DFT results

When antisite Ta on the Zn sublattice in orthorhombic Ta₂ZnO₆ (Pbcn) is calculated with r2SCAN with HSE06 band edges (remark: further charges may be stable), the (3+/+) CTL above the VBM is 4.17 eV and the (3+/+) CTL below the CBM is 0.49 eV.
When O on Si's site in Ca3SiO (Imma) is calculated with DD-RSH-CAM (remark: further charges may be stable), the (+/0) CTL above the VBM is 0.21 eV and the (+/0) CTL below the CBM is 0.29 eV.